We ran DD-PBE0+SOC on Y$_2$In$_2$GaN$_5$ (R$\bar{3}$m, No. 166) and found that its calculated E$_{gap}$ is 2.0 eV. When Sr$_3$Zn$_3$BiAs$_2$H$_3$ (R3, No. 146) (under 10 GPa) is calculated with rev-vdW-DF2, the calculated E$_{gap}$ is 1.0 eV.